First-principles data

tetragonal Cu2CaSiS4 [I-42m] by SCAN (remark: doubtful: it includes the strain energy of another functional's geometry) → energy of formation -1.02 eV/atom
tetragonal Al2CS [I-42d] by r2SCAN+D3(BJ) → energy of formation -0.77 eV/atom
Ca4Ga6O13 [I-43m] by r2SCAN meta-GGA → energy of formation -2.48 eV/atom
HfTa3Ti6Ir2 [R3m] by DFT (PBEsol) → energy of formation -0.38 eV/atom
monoclinic Mg2CdZnSe4 [Cm] by DFT (PBEsol) → energy of formation -0.90 eV/atom
Ga4Se2Te3S [P1] by DFT (PBEsol) → energy of formation -0.41 eV/atom
tetragonal SrAgSn3 [I4mm] by DFT (PBEsol) → energy of formation -0.38 eV/atom
rhombohedral CaMgSe2 [R3m] by vdW-DF-C09 → energy of formation -1.69 eV/atom
orthorhombic Sr3SeTe2 [Immm] by DFT (PBEsol) → energy of formation -1.84 eV/atom
Tl2PtBr5F [I4mm] by DFT-LDA → energy of formation -0.97 eV/atom
MoCu3Al2 [P4/mmm] by rSCAN (remark: doubtful: it includes the strain energy of another functional's geometry) → energy of formation -0.06 eV/atom
Ni2In-type CaH2 [P63/mmc], started as Cmcm by PET-OMAD-S (machine-learned potential) → energy of formation -0.58 eV/atom; vs experimental value: CaH2 (Pnma): formation enthalpy = -188 kJ/mol, or -0.649 eV/atom (298 K, calorimetry)
CuAl2-type RhZr2 by DFT (PBEsol) → energy of formation -0.57 eV/atom
Ge2Se3S [Fmm2] by PET-OMAD-S (machine-learned potential) → energy of formation -0.06 eV/atom
orthorhombic Sb3GaN2As2 [Amm2] by PET-OMAD-S (machine-learned potential) → energy of formation 0.31 eV/atom
monoclinic Mg2NbO3 [C2/m] by DFT (PBEsol) (remark: doubtful: it relaxed to a cell whose proportions differ from the given one's by over 8%) → energy of formation -2.19 eV/atom
rhombohedral Pt3In2Te2 [R-3m] by HSE06 hybrid DFT (remark: doubtful: it includes the strain energy of another functional's geometry) → energy of formation -0.42 eV/atom
tetragonal Mg4PdSn [I422] by PET-OMat-S (machine-learned potential) → energy of formation -0.29 eV/atom
tetragonal Sc8Si5C [I-4] by DFT-LDA (remark: doubtful: it includes the strain energy of another functional's geometry) → energy of formation -0.65 eV/atom
hexagonal Mg2LaZnP3 [P6_3/mmc] by optB86b-vdW (remark: doubtful: it includes the strain energy of another functional's geometry) → energy of formation -0.87 eV/atom
W2B [I4/mcm] by TM → energy of formation -0.32 eV/atom; vs experimental value: formation enthalpy = -87 kJ/mol (single crystal)
V2Mn3Al [Cmmm] by TM (remark: doubtful: it includes the strain energy of another functional's geometry) → energy of formation -0.21 eV/atom
tetragonal Au2Pd [I4/mmm] by AM05 → energy of formation -0.06 eV/atom
monoclinic Ga3AlSbAs3 [Pm] by DFT (PBEsol) → energy of formation -0.26 eV/atom